formula, space group, theory, result
RbGeVI6, P312, HSE06, sizes of the largest moments within atomic spheres (V) 1.98 μB
C₆H₄Cl₄GaNSTe, P1̄, r2SCAN+rVV10, mean electron effective mass 4.50 electron masses
CsKPaF₆, P3̄1c, r2SCAN, calculated least direct gap 1.60 eV; calculated band gap with spin-orbit coupling 1.43 eV
Mg3WRh4, I4/mmm, r2SCAN, mean Bader charge (Mg) 1.59 e; mean Bader charge (W) 0.85 e; mean Bader charge (Rh) -1.41 e
Li₄CoRuO₆, C2, r2SCAN+U, distance to the next valence band of its spin 0.04 eV
LaAgTeSe, P2₁/c, r2SCAN+rVV10, mean electron effective mass 0.38 electron masses
Ba₂PtAu₃Ga₄, P4̄m2, r2SCAN, unscreened plasma energy of free electrons 4.49 eV; least unscreened plasma energy over polarisations 3.20 eV; lowest plasmon 11.02 eV; plasmonic quality −ε1/ε2 at 633 nm 0.67; sunlight absorbed by an opaque piece 34 %; daylight through a 10 nm film 29 %
BaHgSn, P6₃/mmc, r2SCAN, shear modulus 24.8 GPa; Young's modulus 60.6 GPa; Poisson ratio 0.22; density 7.39 g/cm³; hydrostatic bulk modulus 34.0 GPa; universal anisotropy index 0.44